DFT results

With r2SCAN meta-GGA, we obtain for Ba$_{3}$ZnO (100) [#140] (remark: on (100), N next to Ba, H to Ba and O, at a higher saddle than the lowest, with the bond at 1.30 Å) a transition-state energy for splitting NH3 in r2SCAN of -0.17 eV.